Computed values

Within LDA, a (010)-oriented monoclinic cobalt monogermanide surface (9.3 Å thick film) is found to have a density of states within about 0.2 eV of the Fermi energy of 0.815 states/eV per atom.
Within RPBE, a neutral Ga vacancy (site 3 of 3) in GaAlP2 (Pm) (24-atom cell, from the pure elements) (remark: doubtful: it includes the strain energy of another functional's geometry) is found to have a formation energy of 3.97 eV.
Within PBE, a (110)-oriented film of CuHf₂Pt (≈9 Å thick, Cu → Au substitution at the outermost Cu sites) is found to have a work function of 4.09 eV.
monoclinic NbS₂Se₂Sn (Pm) was studied in PBE+D3(BJ), where its cell volume per atom equals 23.0 Å³ per atom.